First-principles data

Within r2SCAN on r2SCAN+rVV10 geometries, a C atom (bonded to H, 2 C and Hf) of intact adsorbed HfCp(NMe2)3 on CoSi2(111) without adsorbates, its outer trilayer consisting of one Co plane between two Si planes (coverage 0.91 × 10¹⁴ cm⁻²) (remark: partly dissociated, with a bond stretched by over 18%; the hole is probably overscreened in this small cell; a charge-transfer final state, so the main line may lie higher) is found to have a Bader charge on core-ionised C, counting the hole's positive charge of -1.26 e and an extra electrons in the adsorbate's Bader volumes with the core hole relative to the ground state (overestimate of charge transfer) of 0.65.
A strontium–vacancy defect pair (Sr_Zr–Va_O) in monoclinic O2Zr (charge -1, spin 1/2, on the O site with 3 Zr at a mean 2.09 Å, about C1 symmetry, nucleus: Zr with 6 O at 2.00 to 2.28 Å, 3.59 Å from the atom with the most spin) was studied in r2SCAN on HSE06 geometries (remark: not checked against measurements; the sign means little, as η is near 1), where its e²qQ/h (⁹¹Zr) equals -48.3 MHz.
A copper–nitrogen defect pair (Cu_Zn–N_O) in OZn (charge +3, spin 1/2, about Cs symmetry, nucleus: Cu with 2 O at 1.81 Å and 1 N at 1.88 Å, part of the defect, 1.88 Å from the atom with the most spin) was studied in PBEsol on HSE06 geometries (remark: transition-metal guests' couplings missed their lab check; may be spin-contaminated; the orbital term is left out, and may be large), where its axial hyperfine parameter b of copper-63 (A∥ = a_iso + 2b) equals -0.19 MHz.
Within optB86b-vdW on r2SCAN geometries, rhodium diffusion by exchange with a vacancy in AlCV2 (P63/mmc) (on the Al sublattice, in a pair with one Al vacancy) (remark: not checked against measurements; activation energies built on it missed their lab check) is found to have an E_m in the (001) plane of 0.93 eV and a highest saddle-point energy for solute jumps, relative to the most stable solute–vacancy pair of 0.93 eV.
An O atom (bonded to 4 Zn at 1.98 to 2.15 Å) in indium zinc oxide (amorphous, 1 In per 5 Zn) (melt-quench model no. 3, without defects) was studied in r²SCAN (remark: such values missed their lab check; a learned potential made the glass), where its ¹⁷O quadrupole coupling constant (C_Q) equals -2.28 MHz and its η (EFG) equals 0.07.
Within PBEsol on HSE06 geometries, a chromium-on-gallium substitution in GaP (charge 0, spin 3/2, about C3v symmetry, nucleus: Ga with 4 P at 2.36 to 2.38 Å, 3.83 Å from the atom with the most spin, mean of 6 alike) (remark: the isotropic part lacks core polarization) is found to have an isotropic hyperfine parameter a(⁶⁹Ga) of 29.5 MHz and a b(⁶⁹Ga) (axial hf term, A∥ = a + 2b) of 0.74 MHz.
Within r²SCAN, Ta at the coincidence interface of Rh(111) with Ta-terminated WC-type TaN(0001) (solute coverage 1 atom per 1.00 nm², 16:13 coincidence cell, 13.9° rotation, TaN strained 1.5% and 1.5%) (remark: not checked against measurements; an idealized interface, with no sites tried inside the TaN; the host has moments that may be an artifact; the conductor would break within itself first) is found to have a solute segregation energy to the free TaN fracture surface relative to a substitutional site in bulk Rh (negative if bound) of 3.29 eV.
Within transition-state theory on r2SCAN+rVV10, the reaction La-O + H2 → La-H + H-O of one molecule with one La-O bond in non-crystalline La2Si2O7 (one representative scissile bond (2.53 Å), attacked La centre bound to 8 O, leaving-group O bound to 4 La at 93°, 103° and 111° to the scissile bond) (remark: not checked against measurements; a learned potential made the glass; other bonds change too; the search is unsure in glasses with a metal; no tunnelling or back reaction) is found to have a log10 rate coefficient (s⁻¹, molecule already at the bond, 400 °C) of 1.0 and a log10 rate coefficient (s⁻¹, molecule already at the bond, 900 °C) of 6.0.
Within HSE, a palladium-on-zinc substitution in MgSe2Zn (P-4m2) (ordered phase of the alloy) (remark: less sure for a partly filled d or f shell; the host's gap may be too narrow) is found to have a (1+/0) donor level above the valence band of 0.43 eV, a (1+/0) donor level below the conduction band of 2.51 eV, a (0/1−) acceptor level above the valence band of 1.55 eV and a (0/1−) acceptor level below the conduction band of 1.39 eV.
The reaction Se-Se + H2S → Se-SH + H-Se of one molecule with one Se-Se bond in amorphous GeSe2 (at one 2.36 Å bond picked as typical, with the attacked Se bonded to 1 Se and 1 Ge, and the leaving Se to 1 Ge and 1 Se at an angle of 98° to the bond) was studied in r2SCAN+rVV10 (remark: this method missed its lab check on reaction energies; a learned potential made the glass), where its product-state energy with the free molecule plus empty glass as the zero of energy (negative = more stable) equals 0.34 eV.
Within HSE06 (partly with r2SCAN force constants) + T-matrix and Boltzmann transport, a platinum-on-aluminum substitution in AlN (q = +1, S = 2/2, n_def = 1×10²⁰ cm⁻³, without phonon–carrier scattering, orientational average) (remark: the same calculation in r2SCAN missed its lab check on dopants that give free carriers; the defect's scattering is probably a little low; leaves out scattering by the defect's spin or reorientation) is found to have a lattice thermal conductivity κ_L at 300 K for a boundary mean free path of 20 nm of 27.9 W m⁻¹ K⁻¹, a lattice thermal conductivity κ_L at 300 K for a boundary mean free path of 100 nm of 55.5 W m⁻¹ K⁻¹ and a lattice thermal conductivity κ_L at 300 K for a boundary mean free path of 1000 nm of 79.8 W m⁻¹ K⁻¹.
An aluminum–yttrium defect pair (Al_Zr–Y_Hf) in HfO4Zr (Pc) (polar orthorhombic phase, Hf and Zr in alternate (001) planes, charge -1, spin 1/2, about C1 symmetry, nucleus: O with 2 Zr at 2.02 to 2.26 Å and 1 Hf at 2.14 Å, 2.59 Å from the atom with the most spin) was studied in HSE (remark: this charge is never the stable one), where its PAW-sphere p spin population of the atom equals 0.064 electrons.
Ag on Ta's site next to a vacancy of Ta in theta-TaN (P-6m2) (in the lowest form on its migration path) was studied in r²SCAN (remark: not checked against measurements), where its minimum principal component of the elastic dipole tensor (positive = expansive) equals -21.5 eV, its intermediate eigenvalue of the elastic dipole tensor (positive for lattice expansion) equals 4.7 eV and its largest principal value of the elastic dipole tensor (positive for lattice expansion) equals 5.5 eV.
Within GGA-PBEsol, a Ruddlesden-Popper Sr5Ti4O13 supercell (2 f.u.) containing 2 La on the Sr sublattice and 2 Al on the Ti sublattice (lowest-energy ordering found, stress-free, space group P-1, RP reference cell with a ≤ b) (remark: the same calculation in PBEsol on the r2SCAN+rVV10 structure missed its lab check; its symmetry isn't settled) is found to have an ion-clamped dielectric constant in the a direction of 5.39, a clamped-ion permittivity along the b axis of 5.39 and an ε_∞ (E ∥ c) of 5.20.
Within GGA-PBEsol, HfO2 in the orthorhombic Pbcn structure with 3.12% Ca and 3.12% Mo substitution on the cation sublattice (fully relaxed, single Hf30CaMoO64 SQS) (remark: not checked against measurements) is found to have an energy relative to the polar orthorhombic Pca2_1 phase of 52.4 meV per formula unit.
A chlorine-on-selenium substitution in 2H-Se2W (2H polytype, at the measured lattice, charge +1, C3v symmetry, local vibrational mode: the only one) was studied in r²SCAN (remark: may lie within the host's longitudinal optical band), where its fraction of the mode's kinetic energy localized on the defect's Cl atom equals 0.20, its kinetic energy fraction of the mode localised on the largest contributor of the 3 W neighbours at 2.47 Å from the defect Cl equals 0.04, its fraction of the mode's kinetic energy on a W atom 2.47 Å from the defect's Cl atom (2nd largest fraction among 3 such atoms) equals 0.04 and its fraction of the mode's kinetic energy on a W atom 2.47 Å from the defect's Cl atom (3rd largest fraction among 3 such atoms) equals 0.04.
Within HSE, interstitial F in a non-crystalline In-Ga-Zn mixed oxide (In:Ga:Zn = 10:1:1 by moles of metal) (mean across sites) (remark: a learned potential made the glass; not checked against measurements; a lower hop is often missed; one hop doesn't show how mobile it is; the sites that gave a value needn't be typical) is found to have a lowest barrier to a single site-to-site hop of F, q = -1 of 1.16 eV.
SiH3Cl* dissociating to SiH2Cl* + H* on Co/Si-terminated CoSi(100) at 0.6 iPr-dad/nm² (1.56 nm² cell, iPr-dad: 1,4-diisopropyl-1,4-diazabutadiene) was studied in RPBE//rev-vdW-DF2, where its reverse reaction barrier with respect to separately adsorbed products equals 0.40 eV and its transition-state level on the energy profile, with the gas-phase reactant as zero equals -0.42 eV.
Within r2SCAN+rVV10, Al grown pseudomorphically on the clean (100) surface of cubic TaN (remark: this method missed its lab check on wetting; includes a change of the substrate itself; a soft, vacancy-free slab, unlike the real crystal) is found to have a ΔE per atom for adding monolayer 3 from unstrained bulk metal of 0.06 eV.
the reaction N2H4* → NH2NH* + H* on Rh(111) precovered with 11.9 F per nm² (1.01 nm² cell) was studied in harmonic transition-state theory on rev-vdW-DF2 (remark: this method missed its lab check on clean surfaces' barriers; a lower path, on which other bonds change too, may exist), where its log10 of the forward rate constant in s⁻¹ at 200 °C equals -9.6, its log10 of the forward rate constant in s⁻¹ at 300 °C equals -5.5, its log10 of the forward rate constant in s⁻¹ at 400 °C equals -2.7 and its log10 of the reverse rate coefficient in s⁻¹ per surface site at 300 °C, for unit coverages of the reacting species equals 2.6.
An O atom (bonded to 3 In and 1 Ga; 3.90 Å from the defect) at an O vacancy holding two H (charge +2; as one H on metal and a hydroxyl; the missing O was bonded to 2 In and 1 Ga; nearest metals Ga at 1.8 Å, In at 2.1 Å, In at 2.5 Å, Ga at 2.9 Å and Zn at 3.1 Å) in amorphous In-Ga-Zn oxide (In:Ga:Zn = 2:3:1) was studied in r²SCAN (remark: such values missed their lab check; a learned potential made the glass), where its ¹⁷O quadrupole coupling constant (C_Q) equals -1.02 MHz and its η (EFG) equals 0.33.
A Ga atom (bonded to 5 O at 1.84 to 2.19 Å) in indium gallium oxide (amorphous, 1 In per 2 Ga) (melt-quench model no. 7, without defects) was studied in r²SCAN (remark: such values missed their lab check; a learned potential made the glass), where its C_Q(⁷¹Ga) equals 36.1 MHz and its η (EFG) equals 0.18.
A hafnium-on-silicon substitution in Si3Ti5 (P63/mcm) was studied in r²SCAN, where its local magnetic moment on Hf equals 0.03 μB, its relaxation volume ΔV_rel equals 10.7 Å³, its minimum Hf-Ti distance equals 2.67 Å and its minimum Hf-Si distance equals 2.85 Å.
Argon hopping between interstitial positions in AlCo (Pm-3m) (rate-limiting transition state for 3D diffusion, Ar with 3 Co and 2 Al neighbors) was studied in r²SCAN (remark: run without spin, though r2SCAN would give the crystal moments), where its Bader charge on Ar equals -0.66 e and its Bader atomic volume of argon equals 12.7 Å³.